Simulation summary

NbCo3 [#186] by r2SCAN+D4 → spin contribution to the Nb magnetic moment 0.30 μB, spin contribution to the Co magnetic moment 1.81 μB